Calculated properties

Crystal & Case & Functional & Remark & Result \\
\hline
hydroxylated α-cristobalite SiO$_2$(101) (single silanols, 4.9 OH/nm²) & reaction O-GaEt2* + NH2 → O-GaEt(CH2CH2)* + NH3 (hydrogen abstraction by a radical; following O-H* + GaEt3 → O-GaEt2* + C2H6; the grafted Ga is bonded to one O and one OH of the surface), slab area 1.63 nm² per cell & r2SCAN+rVV10 & - & E$_{HOMO}$ − E$_{vac}$ of the slab before the reaction step -6.14 eV; lowest unoccupied energy level of the starting slab with respect to vacuum -1.47 eV; change in the supercell dipole moment along the outward surface normal from the pre-reaction surface to the TS 0.32 e Å \\
aminated monoclinic HfO2(001), with 3.8 bridging NH2 and 3.8 bridging OH per nm² & reaction N-H* + SiH3(NiPr2) → N-SiH3* + HNiPr2 (first ligand exchange), 1.06 nm² cell & r2SCAN+rVV10 & - & top of the slab's occupied states referenced to vacuum after the step once any gaseous product has left -6.03 eV; lowest unoccupied eigenvalue of the final-state slab (E$_{vac}$ = 0, any gas-phase product removed) -2.35 eV; change in slab dipole per cell along the outward normal from before to after the step, once any volatile product has left -0.31 e Å \\
β-Si$_3$N$_4$(0001) surface with 6.0 NH$_2$ groups and 6.0 NH groups per nm² & etch step (*N)2(*NH)Si(CF3) + HF(g) + H2O(g) → (*N)2SiF(CF3) + *NH2 + H2O(g) (HF breaking the Si-N back bond (to *NH), with H2O as the proton's relay), supercell cross-section 1.50 nm² & r2SCAN+rVV10 & the path runs on past a lower adduct & top of the slab's occupied states relative to vacuum at the end of the step, with any evolved gas removed -4.76 eV; lowest unoccupied orbital energy ε$_{LUMO}$ of the slab relative to E$_{vac}$ (post-step, any volatile product removed) -0.77 eV; change in supercell dipole along the outward surface normal, from the pre-reaction surface to the post-reaction surface free of gaseous products -0.11 e Å \\
H-terminated Si(100)-(2×1) (one H per dimer atom) & etch step Br2(g) → Br (on a further Si) + Br (on a further Si), with the surface's Si-Si parted, and Si-H formed (the first reaction of Br2 near the Si-Si back bond of (*Si)SiBr3; once the site has reacted with 2 HBr), supercell cross-section 1.18 nm² & r2SCAN+rVV10 & its k-points omit Γ, so the gap may be too wide & E$_{HOMO}$ − E$_{vac}$ of the slab before reaction -5.54 eV; pre-reaction lowest unoccupied energy level of the slab with respect to vacuum -3.74 eV \\
H-covered Si(001)-2×1 & reaction CH3(g) + H* → CH4(g) (abstraction by a radical) at a surface Ge atom next to Ge, 2.36 nm² cell & r2SCAN+rVV10 & its k-points omit Γ, so the gap may be too wide & E$_{HOMO}$ − E$_{vac}$ of the slab before the reaction step -5.38 eV; lowest unoccupied energy level of the starting slab with respect to vacuum -3.39 eV; top of the slab's occupied states referenced to vacuum after the step once any gaseous product has left -5.11 eV \\
hydroxylated α-Al2O3(0001), with 15.3 bridging OH per nm² & reaction O-H* + O-Zr(OH)3* → (O)2Zr(OH)2* + H2O (condensation; following O-H* + ZrCl4 → O-ZrCl3* + HCl and then O-ZrCl3* + H2O → O-ZrCl2(OH)* + HCl and then O-ZrCl2(OH)* + H2O → O-ZrCl(OH)2* + HCl and then O-ZrCl(OH)2* + H2O → O-Zr(OH)3* + HCl; the grafted Zr is bonded to one O and two OH of the surface), 1.37 nm² cell & r2SCAN+rVV10 & - & top of the slab's occupied states referenced to vacuum after the step once any gaseous product has left -6.06 eV; lowest unoccupied eigenvalue of the final-state slab (E$_{vac}$ = 0, any gas-phase product removed) -1.04 eV; change in slab dipole per cell along the outward normal from before to after the step, once any volatile product has left -0.12 e Å \\